Computed values

We ran r²SCAN+rVV10 on C14H16CdN2O6S in C2/c, No. 15 and found that its B/G ratio is 2.29, its longitudinal sound velocity is 4.19 km/s, its shear wave velocity is 2.20 km/s, its average sound velocity is 2.46 km/s, its TD is 353 K and its κph,min is 1.1 W/m·K.

When Sc3Ni2PdGa3 in P-62m, No. 189 is calculated with r2SCAN meta-GGA, the bulk elastic modulus is 120 GPa.

We ran r2SCAN meta-GGA on MnFe3 in Imm2, No. 44 and found that its reflectance at a wavelength of 450 nm is 51 %, its reflectance at a wavelength of 550 nm is 53 %, its reflectance at a wavelength of 633 nm is 53 % and its reflectance at a wavelength of 650 nm is 53 %.

When Sr2PdCu3Sb4 in P-4m2, No. 115 is calculated with r2SCAN meta-GGA, the electronic density of states N(EF) with SO coupling is 0.36 per eV per atom.

We ran r2SCAN meta-GGA on BaPdZnSn2 in P4/nmm and found that its perceptual lightness L* is 73, its CIELAB a* is 5, its yellowness (b*) is 1 and its chroma C* is 5.

We ran r²SCAN+U on UTiF6 in Immm and found that its modulus of the U atomic spin moment with SO coupling is 2.34 μB, its modulus of the Ti atomic spin moment with SO coupling is 0.78 μB and its net spin magnetic moment including spin–orbit interaction is 3.90 μB per formula unit.

We ran HSE06 hybrid DFT on LiFeGeO4 in Imma and found that its computed band gap Eg is 2.93 eV.

We ran r2SCAN meta-GGA on Mo3C2 in R-3c, No. 167 and found that its average volume per atom is 11.7 Å³/atom.

When Rb2YGaSi4O12 in C2/c, No. 15 is calculated with r²SCAN shifted to the HSE06 gap, the refractive index at 589 nm in a direction 21° from the a axis is 1.58, the n (E ∥ b, λ = 589 nm) is 1.59 and the refractive index at 54° from [001] at a wavelength of 589 nm is 1.59.

We ran r²SCAN shifted to the HSE06 gap on LuAgSe2 in P212121, No. 19 and found that its computed onset energy in excess of the band gap Eg is 0.63 eV, its photon energy hν at the 10 per micron onset of direct absorption is 3.13 eV, its direct absorption coefficient at 589 nm is 0.015 per μm and its ideal PCE at 0.5 μm absorber thickness (direct transitions only) is 8.7 %.

When NaPu(HF2)2F2 in P21/c, No. 14 is calculated with r2SCAN meta-GGA, the E_hull is 70 meV per atom, the E_coh is 4.33 eV atom⁻¹, the calculated density is 4.97 g/cm3 and the DFT+SOC formation energy is -2.886 eV atom⁻¹.

When C5H4O2N4 in P-1, No. 2 is calculated with r²SCAN+rVV10, the E_hull is 135 meV per atom, the E_coh is 5.18 eV atom⁻¹ and the calculated density is 1.84 g/cm3.

When KGd(SeO4)2 in P-3m1, No. 164 is calculated with r2SCAN meta-GGA, the E_form is -1.65 eV atom⁻¹.

We ran r2SCAN meta-GGA on NbMoPd4 in Pmmm, No. 47 and found that its reflectance at a wavelength of 450 nm is 57 %, its reflectance at a wavelength of 550 nm is 56 %, its reflectance at a wavelength of 633 nm is 58 % and its reflectance at a wavelength of 650 nm is 58 %.

When C11H11ClN2O3 in P-1, No. 2 is calculated with r²SCAN+rVV10, the Bader partial charge averaged over C sites is 0.40 e, the Bader partial charge averaged over H sites is 0.08 e, the Bader partial charge averaged over O sites is -1.04 e, the Bader partial charge averaged over N sites is -0.92 e and the Bader partial charge averaged over Cl sites is -0.26 e.

When C4H8K2N4NiO10 in P21/c, No. 14 is calculated with r²SCAN+U+rVV10 shifted to the HSE06 gap, the zero-frequency electronic refractive index is 1.73, the high-frequency dielectric constant is 2.98, the RI at 589 nm is 1.76, the birefringence in the long-wavelength limit is 0.307, the birefringence at a wavelength of 589 nm is 0.346 and the Abbe's number is 26.

We ran r2SCAN meta-GGA on Ag4Au8Si in Pmm2, No. 25 and found that its unscreened plasma frequency is 5.48 eV, its r.m.s. Fermi speed is 8.80 ×10⁵ m/s, its product of resistivity and mean free path is 15.2 ×10⁻¹⁶ Ω m², its lowest plasma frequency ωp is 4.45 eV, its Drude plasma energy (maximum over directions) is 6.07 eV and its ρλ along the most favorable axis is 12.9 ×10⁻¹⁶ Ω m².

We ran r2SCAN meta-GGA on Sc5Rh6In in Cmmm, No. 65 and found that its ρλ along the worst axis is 29.8 ×10⁻¹⁶ Ω m².

We ran r²SCAN+U on CaEu2Cu2O6 in C2/c, No. 15 and found that its Ca 3d partial density of states at the Fermi level per eV per Ca atom is 0.003, its Eu 5d partial density of states at the Fermi level per eV per Eu atom is 0.011, its Eu 4f partial density of states at the Fermi level per eV per Eu atom is 0.77, its Cu 3d partial density of states at the Fermi level per eV per Cu atom is 0.027 and its O 2p partial density of states at the Fermi level per eV per O atom is 0.057.

When Y5AsTe4 in I4/mmm, No. 139 is calculated with r²SCAN+rVV10, the interband part of Im ε(ω) at a photon energy of 3 eV is 4.6 and the interband part of Im ε(ω) at a photon energy of 5 eV is 8.9.

We ran r2SCAN meta-GGA on Tl3Fe2Cl8 in P-1, No. 2 and found that its mean Fe spin moment together with the spin it induces in its surroundings is 4.49 μB.

We ran r²SCAN+rVV10 on La7PBr12 in R-3, No. 148 and found that its shear modulus G is 10.9 GPa, its elastic modulus (E) is 27.9 GPa, its Poisson's coefficient ν is 0.28, its calculated density is 4.75 g/cm3, its bulk modulus under hydrostatic loading is 20.6 GPa and its elastic anisotropy index Aᵁ is 2.7.

We ran r²SCAN+rVV10 on Ba3BiO in Pm-3m, No. 221 and found that its average atomic basin volume of barium from Bader analysis is 29.0 Å3, its average atomic basin volume of bismuth from Bader analysis is 55.7 Å3 and its average atomic basin volume of oxygen from Bader analysis is 15.8 Å3.

We ran r2SCAN meta-GGA on YNi6Pt6 in Immm and found that its average volume per atom is 14.1 Å³/atom.